DFT results

With DFT-r2SCAN, we obtain for α-Cu₂V₂O₇(130) (remark: perhaps lowered by a distortion) a surface energy σ of 0.6 J/m2. Calculations on rhombohedral C2 Ta1 Ti1 in R3̄m, #166 with derived from the RPA on the volume (on r²SCAN's orbitals) yield a theoretical density from the RPA equilibrium volume of 9.92 g cm⁻³. Calculations on rhombohedral S1 Se4 Zn5 in R3m, #160 with DFT-HSE06 yield a tensile modulus of 78.2 GPa, a modulus of rigidity of 30 GPa and a bulk modulus of elasticity of 64 GPa. Calculations on NaAgCdSe2 in P3m1 with DFT-r2SCAN yield a modulus of rigidity of 13 GPa and a tensile modulus of 34 GPa.